Computed values

formula & symmetry & system & functional & result & experimental value \\
\hline
α-quartz SiO2 & P3121 & +1.5% biaxial strain in the (0001) plane & PET-MAD-S 1.6 (machine-learned potential) & lattice thermal conductivity (κ_xx + κ_yy + κ_zz)/3 at 300 K 4.756 W/(m K); lattice thermal conductivity perpendicular to the c axis at 300 K 3.937 W/(m K); lattice thermal conductivity in the c direction at 300 K 6.396 W/(m K); direction-averaged lattice contribution to the thermal conductivity at 300 K with every element isotopically pure 4.766 W/(m K) & unstrained SiO2 (quartz, P3121): thermal conductivity = 7.69 W/(m K) (average over directions), thermal conductivity = 6.19 W/(m K) (in the basal plane, 323 K), thermal conductivity = 10 W/(m K) (single crystal, along c, 300 K) \\
cubic boron arsenide & - & - & PET-MAD-S 1.6 (machine-learned potential) & lattice thermal conductivity (κ_xx + κ_yy + κ_zz)/3 at 300 K 1180 W/(m K); direction-averaged lattice contribution to the thermal conductivity at 300 K with every element isotopically pure 1344 W/(m K) & thermal conductivity = 1260 W/(m K) (zincblende, single crystal, 298 K, isotopically pure 10B, highest of many spots, time-domain thermoreflectance) \\
rhombohedral BeZnSe₂ & R3m & - & PET-OMAD-S (machine-learned potential) & lattice thermal conductivity (κ_xx + κ_yy + κ_zz)/3 at 300 K 22.61 W/(m K); lattice thermal conductivity perpendicular to the c axis at 300 K 24.51 W/(m K); lattice thermal conductivity in the c direction at 300 K 18.81 W/(m K); direction-averaged lattice contribution to the thermal conductivity at 300 K with every element isotopically pure 25.05 W/(m K) & - \\